{"compound": "Sr₂PtSnO₆", "space_group": "P2₁/c, no. 14", "method": "r2SCAN", "electron band mass [m0]": 0.99}
{"compound": "Sr₂InReN₄", "space_group": "P1̄, no. 2", "method": "r2SCAN", "electron band mass [m0]": 1.60}